monoclinic C₁₀H₁₆Cl₂Si₂ (P2₁/c) was studied in r2SCAN+rVV10, where its hole mass (along b) equals 4.2 m_e, its hole mass (at 8° from the normal to the ab plane) equals 5.1 m_e and its hole mass (at 8° from a) equals 12 m_e. Within r2SCAN+rVV10, triclinic C₁₅H₁₂Cl₂N₂O₂ (P1̄) is found to have a hole mass (at 12° from a) of 7.1 m_e and a hole mass (at 6° from [1−1−1]) of 29 m_e. Within r2SCAN+rVV10, rhombohedral SrZnSbI (R3̄m) is found to have a hole mass (in the ab plane) of 0.41 m_e. monoclinic SrYbF₅ (C2/c) was studied in r2SCAN, where its hole mass (at 4° from [10−1]) equals 46 m_e. rhombohedral Li₂HgZnCl₆ (R3) was studied in r2SCAN, where its hole mass (in the ab plane) equals 5.0 m_e and its hole mass (along c) equals 4.5 m_e. tetragonal BaPbTeSe (P4/mmm) was studied in r2SCAN+rVV10, where its hole mass (in the ab plane) equals 0.14 m_e and its hole mass (along c) equals 3.3 m_e. Within r2SCAN, monoclinic Ga₃Am(BO₃)₄ (C2) is found to have a hole mass (along a) of 29 m_e. orthorhombic MnSeO₄ (Pnma) was studied in r2SCAN+U, where its hole mass (along a) equals 3.9 m_e, its hole mass (along c) equals 7.3 m_e and its hole mass (along b) equals 7.8 m_e. PbMoO3(SeO3) (P-1) was studied in r2SCAN, where its hole mass (at 11° from [101]) equals 1.7 m_e, its hole mass (at 3° from b) equals 2.4 m_e and its hole mass (at 25° from a) equals 15 m_e. Within r2SCAN+U+rVV10, monoclinic FeVCl₆ (C2/c) is found to have a hole mass (along b) of 7.7 m_e and a hole mass (at 21° from a) of 45 m_e. orthorhombic CsNa₂AgCl₄ (Cmcm) was studied in r2SCAN+rVV10, where its hole mass (along a) equals 2.1 m_e and its hole mass (along c) equals 2.5 m_e. Within r2SCAN+U, monoclinic MgNiNpO₆ (C2/c) is found to have a hole mass (along a) of 3.1 m_e and a hole mass (along b) of 24 m_e. monoclinic InB₃O₆ (C2) was studied in r2SCAN, where its hole mass (along c) equals 2.0 m_e, its hole mass (along b) equals 4.1 m_e and its hole mass (normal to the bc plane) equals 4.9 m_e. Within r2SCAN, orthorhombic GdY₇O₁₂ (I2₁2₁2₁) is found to have a hole mass (along c) of 4.0 m_e, a hole mass (along b) of 7.5 m_e and a hole mass (along a) of 12 m_e. Within r2SCAN, orthorhombic SrTeO₃ (Pnma) is found to have a hole mass (along a) of 0.95 m_e, a hole mass (along c) of 1.2 m_e and a hole mass (along b) of 4.8 m_e. Within r2SCAN+rVV10, SrV2F12 (P-4m2) is found to have a hole mass (along c) of 15 m_e. monoclinic C₉H₁₄N₄O₃ (Pc) was studied in r2SCAN+rVV10, where its hole mass (at 5° from a) equals 1.6 m_e and its hole mass (at 5° from the normal to the ab plane) equals 25 m_e. Within r2SCAN, orthorhombic LuInO₃ (Pnma) is found to have a hole mass (along a) of 0.90 m_e, a hole mass (along c) of 2.4 m_e and a hole mass (along b) of 2.6 m_e. Within r2SCAN+U, monoclinic LiAc₃Cr₂O₉ (C2) is found to have a hole mass (along b) of 4.0 m_e, a hole mass (at 14° from [10−1]) of 9.0 m_e and a hole mass (at 5° from [101]) of 17 m_e. C14H11NO2 (P-1) was studied in r2SCAN+rVV10, where its hole mass (at 18° from c) equals 5.4 m_e and its hole mass (at 10° from the normal to the ac plane) equals 9.2 m_e. Within r2SCAN+U, triclinic RaCr₂(P₂O₇)₂ (P1̄) is found to have a hole mass (along a) of 5.2 m_e, a hole mass (at 26° from [011]) of 27 m_e and a hole mass (at 4° from [01−1]) of 36 m_e. Within r2SCAN+U, orthorhombic Sr₂La₂MgMnO₈ (Pmm2) is found to have a hole mass (along c) of 2.8 m_e, a hole mass (along b) of 3.8 m_e and a hole mass (along a) of 9.8 m_e. orthorhombic SiS (Cmc2₁) was studied in r2SCAN+rVV10, where its hole mass (along c) equals 0.19 m_e, its hole mass (along b) equals 0.94 m_e and its hole mass (along a) equals 3.6 m_e. Within r2SCAN+rVV10, triclinic TeSe₂ (P1) is found to have a hole mass (at 19° from [011]) of 0.14 m_e, a hole mass (at 12° from [1−11]) of 0.57 m_e and a hole mass (at 13° from a) of 0.94 m_e. Within r2SCAN+rVV10, triclinic YPSe₃S (P1̄) is found to have a hole mass (along b) of 0.72 m_e, a hole mass (at 5° from the normal to the ab plane) of 1.5 m_e and a hole mass (at 3° from the normal to the bc plane) of 5.4 m_e. Within r2SCAN+rVV10, rhombohedral Cs₃Ac₃PuS₈ (R3̄m) is found to have a hole mass (in the ab plane) of 1.1 m_e and a hole mass (along c) of 7.8 m_e. Within r2SCAN+U, rhombohedral NaAc₂WO₆ (R3̄) is found to have a hole mass (in the ab plane) of 22 m_e and a hole mass (along c) of 6.5 m_e. monoclinic C₇H₈Br₃N (P2₁/c) was studied in r2SCAN+rVV10, where its hole mass (at 17° from the normal to the ab plane) equals 16 m_e, its hole mass (along b) equals 17 m_e and its hole mass (at 17° from a) equals 22 m_e. Rb4CdF6 (R-3c) was studied in r2SCAN, where its hole mass (in the ab plane) equals 26 m_e and its hole mass (along c) equals 26 m_e. tetragonal MgOs₂O₆ (P4₂/mnm) was studied in r2SCAN, where its hole mass (in the ab plane) equals 1.6 m_e and its hole mass (along c) equals 24 m_e. Within r2SCAN+rVV10, rhombohedral Li₃Y₃NpTe₈ (R3̄m) is found to have a hole mass (in the ab plane) of 1.5 m_e and a hole mass (along c) of 0.50 m_e. Within r2SCAN, orthorhombic Y₂BiPuO₈ (Cmmm) is found to have a hole mass (along a) of 0.30 m_e and a hole mass (along c) of 1.4 m_e.